Calculated properties

[r²SCAN+rVV10] stibnite (Sb2S3), Sb-site vanadium, 4c site, 5-fold coordinated by sulfur, average site–S distance 2.70 Å: d_min(V–S), q = -1 = 2.43 Å, off-centre displacement of the V atom at charge -1 = 0.22 Å, d_min(V–S), q = -3 = 2.47 Å, off-centre displacement of the V atom at charge -3 = 0.26 Å, d_min(V–S), q = -4 = 2.37 Å, off-centre displacement of the V atom at charge -4 = 0.40 Å